{"formula": "bare Mo(110)", "case": "reaction MoO2(acac)2 → C10H13MoO6* + H* (by C-H scission; MoO2(acac)2 = bis(acetylacetonato)dioxomolybdenum) at a full inhibitor layer of acetylacetone (enol) (bound by Hacac → C5H7O2* + ½ H2; 3.3 per nm²), less one molecule per cell,, 1.54 nm² cell", "xc": "r²SCAN+rVV10", "remark": "the inhibitors move aside, over an unknown barrier", "Bader charge of the reacting Mo atom at the transition state [e]": 0.43, "Bader charge of the reacting C atom at the transition state [e]": -0.08, "Bader charge of the reacting H atom at the transition state [e]": -0.17}